bulk fcc Cu without defects, T = 0 K, uniaxial strain along the (513) normal, lateral lattice fixed and shear held at zero, smallest cell, slip excluded by RPBE (remark: not checked against measurements) -> maximum normal stress in a first-principles tensile test 16.9 GPa
non-crystalline SiO2 with 4.1 F atoms per square nanometre, etch step (*O)SiF3 + F(g) → *O• + SiF4(g) (F• breaking the last Si-O back bond, from the Si side; once the site has reacted with 2 HF), initial bond lengths at one Si site: Si–F 1.56, 1.57, 1.57 Å, Si–O 1.60 Å, cell area 1.45 nm² by HSE06-D3(BJ)//r2SCAN+rVV10 with a ωB97M-V cluster correction (remark: r2SCAN+rVV10 missed its lab check on barriers; no saddle was found; one patch of a glass that a learned potential made; one site of one small amorphous model; semilocal DFT tends to lower or remove radicals' barriers; the surface is metastable, as it has a lower form) -> overall barrier including desorption (largest rise from any state to a later one) 0.45 eV
In2O3 in the amorphous state, In atom (bonded to 6 O at 2.09 to 2.37 Å) (the lower in coupling of 2 such), pristine, quenched model 7 by LAK on r2SCAN geometries (remark: such values missed their lab check, which had only other elements; a learned potential made the glass) -> indium-115 quadrupolar coupling C_Q -236 MHz
theta-Al2O3, F-Hf pair (F_{O}–Hf_{Al}), charge -1, spin 1/2, on the O site with 3 Al at a mean 1.83 Å and the Al site with 6 O at a mean 1.93 Å, about C1 symmetry, nucleus: O with 3 Al at 1.74 to 1.87 Å, 3.46 Å from the atom with the most spin by DD-PBE0 on HSE06 geometries -> isotropic ¹⁷O HFCC -23.8 MHz, ¹⁷O anisotropic HFCC A_aniso (A∥ = A_iso + 2A_aniso) -2.37 MHz, nuclear quadrupole coupling constant of ¹⁷O 4.09 MHz, ∫(ρ↑ − ρ↓) dV over the atom's Voronoi cell 0.019 electrons